1. amorphous HfO₂ film with TiN(001) top and bottom electrodes, model's 3 Hf atoms bonded to seven O and one N in the amorphous HfO2 in a stack: PBEsol on r2SCAN geometries (remark: atoms' shifts narrowly missed their lab check; one small model of the interface; the stack has a lower, rebuilt form; the shift's zero is unsure by a few tenths of an eV; the frozen core made Hf's shifts 21% too large in test molecules) average initial-state Hf 4f core-level shift relative to the mean line in amorphous HfO₂ 3 to 5.5 Å from the metal 0.09 eV, minimum initial-state ΔEB(Hf 4f) relative to the mean EB at 3–5.5 Å from the metal in amorphous HfO₂ -0.08 eV, maximum initial-state Hf 4f binding energy minus the mean value in the amorphous HfO₂ layer 3–5.5 Å from the metal 0.38 eV
2. orthorhombic HfO₂(100) film on an amorphous SiO₂ substrate, model's 2 Hf atoms bonded to eight O in the orthorhombic HfO2 in a stack: PBEsol on HSE06 geometries (remark: atoms' shifts narrowly missed their lab check; one small model of the interface; the frozen core made Hf's shifts 21% too large in test molecules) mean initial-state Hf 4f binding-energy shift (relative to the mean line inside the orthorhombic HfO2) 0.31 eV, lowest initial-state Hf 4f binding-energy shift (relative to the mean line inside the orthorhombic HfO2) 0.31 eV, highest initial-state Hf 4f binding-energy shift (relative to the mean line inside the orthorhombic HfO2) 0.31 eV